Compound; Space group; Theory; C33 [GPa]; C44 [GPa]; Isotropic Poisson ratio (VRH); Longitudinal wave speed cL in a polycrystal [km/s]; Transverse sound velocity vt of the polycrystalline aggregate [km/s]; Debye temperature from elastic constants [K]
AlB2-type YB2; P6/mmm; GGA-PBEsol; 348.1; 171.5; 0.146; 8.642; 5.566; 798.6